* AlPt2Y (R-3m, #166), (11-20) surface plane, 6.5 Å slab: HSEsol electronic density of states near the Fermi level (within about 0.2 eV) 0.411 states/eV per atom
* CoLi2GeS4 (Pc, #7), phosphorus on the sulfur site (site 1 of 4), 1 in every 16 substituted: DFT-r2SCAN substitution energy E_sub 2.33 eV
* Sr2ZnPBi (P21/m): r2SCAN+SOC (remark: doubtful: it includes the strain energy of another functional's geometry) formation energy per atom -0.98 eV per atom
* Ni5CoRh4 (C2/m, #12), (100) surface plane, 12.8 Å slab: DFT-HSE06 (remark: doubtful: it includes the strain energy of another functional's geometry) surface energy 1.76 J/m^2